Task: estimate the r2SCAN result for Ga substituting for Ge in GeSc2Te4 in I-4m2 (1 in 5).
Answer: substitutional energy -0.2 eV

Task: estimate the r²SCAN+rVV10 result for a Bi substitutional on Nb in NbWSe₂Te₂ in P3m1 (1 in 4) (remark: doubtful: it includes the strain energy of another functional's geometry).
Answer: substitutional energy 3.5 eV

Q: What does optB88-vdW give for Ir substituting for Ru (next to 8 Ru and 4 Ta) in TaNbRu6 in P4/mmm (1 in 24) (remark: doubtful: it includes the strain energy of another functional's geometry)?
A: The substitutional energy is -0.8 eV.

Q: What does vdW-DF-cx give for an In substitutional on Sn (site 1 of 2) in Sn₂GeSiO₈ in Imm2 (1 in 8) (remark: doubtful: it includes the strain energy of another functional's geometry)?
A: The substitutional energy is 1.8 eV.

Task: estimate the MACE-MPA-0 (machine-learned potential) result for an Y substitutional on Hf (6-fold site) in Hf₂S₂SeTe in P3m1 (1 in 8) (remark: doubtful: it includes the strain energy of another functional's geometry).
Answer: substitutional energy -0.3 eV

Task: estimate the r²SCAN+rVV10 result for a Mn substitutional on W in WThB₄ in Cmmm (1 in 4) (remark: doubtful: it includes the strain energy of another functional's geometry).
Answer: substitutional energy 0.0 eV

Q: What does PBEsol give for a N substitutional on C in Si₃CGe₂ in P3m1 (under +2.25% of biaxial strain in the (0001) plane (on the ordered crystal's own axes), 1 in 4)?
A: The substitutional energy is -2.1 eV.

Q: What does r2SCAN give for an As substitutional on Te (site 3 of 7) in GeSc₂Sb₂Te₇ in P3m1 (1 in 21) (remark: doubtful: it includes the strain energy of another functional's geometry)?
A: The substitutional energy is 1.7 eV.

Task: estimate the SevenNet-0 (machine-learned potential) result for an Al substitutional on Li in Ag₄Mg₃Li in Im-3m (1 in 4).
Answer: substitutional energy 0.3 eV

Task: estimate the SevenNet-l3i5+D3(BJ) (machine-learned potential) result for a Br substitutional on S in 2H-MoS₂ in P6₃/mmc (under +0.75% of biaxial strain in the (0001) plane, 1 in 16).
Answer: substitutional energy 0.6 eV

Task: estimate the PBE result for W substituting for Nb in Ta2NbC3 in P-3m1 (1 in 4).
Answer: substitutional energy 1.6 eV

Task: estimate the LDA result for a Sn substitutional on In in In₂SbAs in P-4m2 (1 in 16) (remark: doubtful).
Answer: substitutional energy 0.4 eV